Computed values

Calculations on Nb6Fe16Sn4Si3 (space group I4/mmm) with a learned potential, on a structure that the potential relaxed and DFT didn't yield an equilibrium volume V0 from ML force field relaxation only (no DFT relaxation) of 13.98 Å³ per atom, a MLFF formation energy E_form of the MLFF-optimised structure without DFT re-optimisation of -0.029 eV/atom and a machine-learned force field energy above the hull of competing phases (MLFF-optimised geometry, not optimised by DFT) of 202 meV/atom.